Calculated properties

Q: What does GGA-PBEsol give for the band of the O-H stretch of OH bonded to La (one mode per cell) at the reacting site before the step La-O-H* + HfCl4 → La-O-HfCl3* + HCl (earlier: LaCp3 binds at O-H and loses Cp as CpH, then H2O replaces the grafted group's Cp with OH, releasing CpH (twice)) on hydroxylated α-cristobalite SiO2(101) (single silanols, 4.9 OH/nm²) (1.6 nm² cell) (remark: not checked against measurements; other bonds also changed, which the equation doesn't show)?
A: The IIR per cell (E ⊥ surface) is 70 km/mol.